Calculated properties

Crystal & Symmetry & System & Theory & Result \\
\hline
hexagonal Ba$_{3}$Mg$_{3}$In$_{2}$Ga & P$\bar{6}$2m & - & DFT-PBEsol & cell length a 8.005 angstrom; c 5.046 angstrom; volumetric mass density 4.651 g cm⁻³; average nearest-neighbor distance ⟨d$_{NN}$⟩ 3.211 angstrom; average distance between Ga and its 9 nearest neighbours 3.201 angstrom \\
orthorhombic NiAgCu$_{2}$In$_{8}$ & C222 & Li$_{Cu}$ defect (next to 8 In and 2 Ni), substitution level 1/6 & r2SCAN+rVV10 & density of states within about 0.4 eV of the Fermi energy 0.374 states/eV per atom \\